Computed values

Formula & Space group & Functional & Minimum first-shell distance around P [Å] & Longest P–neighbour distance in the first coordination sphere [Å] \\
\hline
La2CuP2O & C2/m & r²SCAN & 2.217 & 2.332 \\
TaTi3P4 & C2 & r²SCAN & 2.490 & 2.556 \\
InGa2AlP2N2 & P2 & r²SCAN & 2.294 & 2.430 \\